BN in F$\bar{4}$3m, N-on-B antisite defect, charge +2 | r2SCAN (remark: such values missed their lab check, which had only other elements) | B 1s binding-energy shift from the defect-free crystal in the initial-state approximation (average of 11 atoms 2.6 Å from the defect center) 1.57 eV